DFT results

SevenNet-l3i5 (machine-learned potential) run on Ag₇In₃ (C2/m) finished: average volume per atom = 19.4 Å^3/atom
DFT (PBEsol) run on V9W (P21/m) finished: average volume per atom = 13.2 Å^3/atom